Ba4PSe2Br (#10)
functional: r²SCAN+rVV10
electron effective mass along [010]: 0.32 m_e
electron effective mass along [101]: 0.32 m_e
electron effective mass along [10−1]: 1.5 m_e